Formula	Symmetry	Theory	CIE L*	CIELAB a* (+ red, − green)	Colour coordinate b*	C*_ab
Y-Pd-Sn compound Y4Pd3Sn	No. 25	r2SCAN meta-GGA	75	-1	5	5